Calculated properties

According to r²SCAN, the Mg4ZnSe5(010) surface (Cmc2_1, orthorhombic) has a surface energy of 0.4 J/m^2.

According to r²SCAN, the (210) surface of Ba2HoNbO6 (Fm-3m) has a surface energy of 1.3 J/m^2.

According to r²SCAN+rVV10, rhombohedral C60 polymer (C) has a Λ at κ_cum/κL = 0.5 (r2SCAN phonon BTE, 300 K) of 824.1 nm, an isotopically pure average lattice thermal conductivity at 300 K (r2SCAN, BTE) of 145.66 W/m·K and a τ_4ph⁻¹/τ_tot⁻¹ for heat-carrying modes (r2SCAN-BTE, T = 300 K) of 1.2 %.

According to the Boltzmann equation for a metal (r²SCAN, scaled by Ziman's formula, with PBEsol's spin-orbit correction), kotulskite (PdTe) (P63/mmc) has a r2SCAN Ziman electron-phonon resistivity at 77 K, SOC-corrected where applicable of 7.32 μΩ·cm.

At the r²SCAN level, PtAs (P2_1/c, monoclinic) shows a formation energy of -0.4 eV per atom.

According to HSE06, WTe3O12 (P-1) has a calculated band-gap energy of 3.6 eV.

At the Boltzmann equation in PET-MAD, on a structure that the potential relaxed and DFT didn't level, LaScO3 (Pnma, orthorhombic) (temperature: 300) shows an isotropic average of the lattice thermal conductivity κl at 300 K from MLP-based BTE calculations of 4.27 W/m·K, an average lattice thermal conductivity without isotope scattering at 300 K from the Boltzmann transport equation with a machine-learned interatomic potential of 4.27 W/m·K, an average fractional linewidth Γ/ω at T = 300 K from the phonon BTE with an ML potential of 2.64 %, a relative weight of the Wigner coherence term in κ_lat at 300 K (BTE with an ML interatomic potential) of 10.88 %, a four-phonon scattering fraction for heat-carrying phonons at 300 K (BTE, MLIP) of 7.8 % and a phonon mean free path at 50% cumulative lattice thermal conductivity at 300 K (BTE, machine-learning potential) of 32.0 nm.

At the r²SCAN level, NaGd2Se3 (Immm) (remark: metallic, and in good metals electrons carry most of the heat) shows a Debye velocity vD of 2.60 km/s, a max. P-wave velocity VP over all directions of 4.91 km/s, a minimum sound velocity over all directions of 1.94 km/s, a polycrystalline specific acoustic impedance ρv_L of 25.9 MRayl and a minimum lattice thermal conductivity at 300 K (Cahill model) of 0.55 W/m·K.